Rh(111) on top of ZnO(11−20)
functional: r²SCAN+rVV10
remark: this method failed a lab check: a work of adhesion's change between two substrates
ideal work of separation: 1.73 J/m^2
work of adhesion (limited to the metal's work of cohesion): 1.73 J/m^2
Young contact angle θ_Y: 111 deg

SrWO4(112) on top of hexagonal CdSe(11-20)
functional: r²SCAN+rVV10 with HSE06 band edges
valence band step from CdSe to SrWO4: -2.34 eV
conduction band step from CdSe to SrWO4: 2.15 eV

MnIr(112) on top of YAlO3(001)
functional: r²SCAN+rVV10
remark: this method failed a lab check: work of separation
ideal work of separation: 2.08 J/m^2

Ru on InAs(110)
functional: r2SCAN meta-GGA
specific interface energy γ_i: 1.20 J/m^2

NaI(100) on top of Rb2CaH4(001), fit 2
functional: r²SCAN+rVV10 with HSE06 band edges
valence band step from Rb2CaH4 to NaI: -0.888 eV
conduction band step from Rb2CaH4 to NaI: -0.847 eV

c-BN(100) on top of RbAlF4(001)
functional: r²SCAN+rVV10 with HSE06 band edges
valence band step from RbAlF4 to BN: 2.02 eV
conduction band step from RbAlF4 to BN: -1.85 eV

CsLaO2 (R-3m)
functional: HSE06 hybrid DFT
computed energy gap: 4.0 eV

Fm-3m KH(110) on F-43m GaN(110)
functional: r²SCAN+rVV10 with HSE06 band edges
valence band step from GaN to KH: -1.27 eV
conduction band step from GaN to KH: 0.236 eV

MgS(100) on top of Rb2PtS2(001)
functional: r²SCAN+rVV10
ideal work of separation: 0.258 J/m^2
shortest interatomic distance across the interface: 3.57 Å
interfacial dipole energy: 0.705 eV

CaThB2N4 (R32)
functional: r2SCAN meta-GGA
formation energy: -1.5 eV/atom

P42/mnm SnO2(101) on P3121 GaPO4(10-10)
functional: r²SCAN+rVV10 with HSE06 band edges
valence band step from GaPO4 to SnO2: 2.78 eV
conduction band step from GaPO4 to SnO2: -1.08 eV

Tl3Ga5O12 (Pc)
functional: r²SCAN+rVV10
density: 8.11 g/cc
signed distance to the hull of all other phases (positive above): 49 meV atom⁻¹
atomisation energy per atom: 4.43 eV/atom